ScInN$_2$ (No. 26), (010) face, thickness t = 18.3 Å
functional: DFT (r2SCAN)
surface energy per unit area: 1.44 J/m2

SrCa$_2$Au$_3$ (No. 123), (110) face, thickness t = 12.9 Å
functional: MS1
workfunction: 2.70 eV

Hf$_2$AsP (No. 166), (10$\bar{1}$0) face, thickness t = 5.3 Å
functional: hybrid DFT (HSE06)
near-Fermi-level density of states (DOS, window half-width ≈ 0.2 eV): 0.450 states/eV per atom

Sr2GdRuO6 (P21/c), neutral Ru vacancy, 40-atom cell
functional: DFT-PBEsol
remark: not the ground state
total spin moment m$_s$ of the cell: 32 μ_B
max. atomic spin moment m$_s$: 6.738 μ_B

InGa$_3$N$_2$As$_2$ (No. 6), neutral indium-on-arsenic antisite defect (next to 3 Ga and 1 In), 32-site supercell
functional: HISS
near-Fermi-level density of states (DOS, window half-width ≈ 0.4 eV): 0.143 states/eV per atom

NbW2S3Te3 (Cm), sheet, 2 layers
functional: optB86b-vdW
calculated bandgap energy: 0.00 eV

Ca$_3$Pd$_2$Au$_7$ (No. 12), zirconium-on-calcium substitution (20-fold site), 1 out of 9
functional: r2SCAN+SOC
near-Fermi-level density of states (DOS, window half-width ≈ 0.4 eV): 0.445 states/eV per atom

ZrIrSn (P-62c), Pt substituting for Ir (10-fold site), 1 in 12
functional: SCAN+rVV10
remark: doubtful: it includes the strain energy of another functional's geometry
substitution energy: -0.70 eV

Ag$_3$AuIn$_4$O$_8$ (No. 166)
functional: r2SCANh
calculated bandgap energy: 1.63 eV

CaLaPd$_2$As$_2$ (No. 164), neutral calcium vacancy, 24-atom cell, μ$_i$ = μ$_i$(pure element)
functional: DFT (r2SCAN)
energy of formation: 4.25 eV

Ca3AgGa3Sn2 (P-62m), (10-10) surface, 18.8 Å film
functional: DFT-PBEsol
surface energy per unit area: 0.85 J/m2

Zn$_3$PBrI$_2$ (No. 6), neutral iodine vacancy (2-fold site), 28-site supercell
functional: hybrid DFT (HSE06)
calculated max. energy gap near E$_F$: 1.434 eV
calculated electronic gap between occupied and empty levels: 0.885 eV
total spin moment m$_s$ of the cell: 1 μ_B
max. atomic spin moment m$_s$: 0.246 μ_B